{"compound": "pyrite FeSe₂", "method": "LDA", "incompressibility [GPa]": 157, "expt.": "FeSe2 (marcasite type (ferroselite), Pnnm): bulk modulus 114.1 GPa (single crystal, 298 K, third-order Birch-Murnaghan fit, pressure derivative fixed at 4.6, X-ray diffraction under pressure)"}
{"compound": "Sc₆Fe₁₆Ga₇As", "space_group": "Fm-3m", "method": "r²SCAN", "theoretical band gap Eg [eV]": 0.00}
{"compound": "Mo4Te5Se3", "space_group": "Pm", "method": "r2SCAN+rVV10", "density ρ [g/cc]": 7.25, "decomposition energy ΔEd (compound minus competing phases) [meV atom⁻¹]": 85, "cohesive energy per atom [eV atom⁻¹]": 4.11, "D(EF) [per eV per atom]": 0.16}
{"compound": "Lu₂O₃", "space_group": "R-3c", "system": "temperature: 300", "method": "HSE", "lattice thermal conductivity (LTC) along the highest-LTC direction, HSE06-BTE, 300 K [W/m-K]": 14.90, "Tr(κL)/3 of the isotope-pure crystal at room temperature from the phonon Boltzmann equation with HSE06 [W/m-K]": 14.75, "fraction of the scattering of heat-carrying phonons arising from four-phonon (4ph) processes in an HSE06 Boltzmann transport calculation at room temperature [%]": 4.1, "Λ50 at room temperature (phonon BTE, HSE06) [nm]": 141.7, "lattice thermal conductivity κa at room temperature (Boltzmann transport, HSE06 hybrid functional) [W/m-K]": 14.90, "κ_lat along the b axis at room temperature from the phonon Boltzmann equation in HSE06 [W/m-K]": 14.90, "expt.": "Lu2O3 (Ia-3): thermal conductivity 12.6 W/(m K) (single crystal, undoped)"}
{"compound": "Ba₃Bi₄O₁₂", "space_group": "Im-3m", "system": "(310) slab", "method": "r2SCAN+rVV10", "surface formation energy [J m⁻²]": 0.96}
{"compound": "CsSnBi", "space_group": "Pnma", "method": "an optimally tuned hybrid with spin-orbit coupling", "theoretical band gap Eg [eV]": 1.84}
{"compound": "V₂W₂O₁₁", "space_group": "P-1", "method": "r²SCAN", "theoretical minimum direct band gap [eV]": 1.52}
{"compound": "NaInSn₃Ge₂", "space_group": "P2₁2₁2", "system": "temperature: 300, bands: hse06, carriers: electrons, doping: 19", "method": "strained cells' stresses (r2SCAN)", "AMSET input longitudinal modulus [GPa]": 75}